Calculations on AuBa$_2$O$_2$Br (space group #166) with HSE06 hybrid DFT yield a volume of 27.1 A^3/atom.